DFT results

compound	symmetry	method	effective mass of electrons [m_0]
Cs2CaCl2I2	I4/mmm	LDA	0.32